First-principles data

| crystal | symmetry | theory | volume [Å³ per atom] |
|---|---|---|---|
| GeSc4Te7 | P-3m1 | rev-vdW-DF2 | 29 |